Task: estimate the PBEsol on r2SCAN geometries result for Be at the Nb position in NbAl3 (space group I4/mmm) (chemical potentials bounded by the elemental phases or spontaneous vacancy formation, competing compounds not considered) (remark: not checked against measurements).
Answer: heat of solution of bulk beryllium at the Nb-rich limit 3.57 eV and heat of solution of bulk beryllium at the Al-rich limit 1.87 eV

Q: What does RPBE on r2SCAN geometries give for Rh at the Ta position in TaSi2 (space group P6222) (chemical potentials bounded by the elemental phases or spontaneous vacancy formation, competing compounds not considered) (remark: not checked against measurements)?
A: The heat of solution of bulk rhodium at the Ta-rich limit is 0.89 eV and the heat of solution of bulk rhodium at the Si-rich limit is -0.44 eV.